Simulation summary

CrSi (space group P213) by r2SCAN -> incompressibility 154 GPa
GdPdAuIn (space group F-43m) by r2SCAN -> incompressibility 103 GPa
ReOs2B (space group P3m1), no spin by r2SCAN -> incompressibility 394 GPa
Hg2PdPtTe4 (space group P-3m1) by r2SCAN -> incompressibility 25 GPa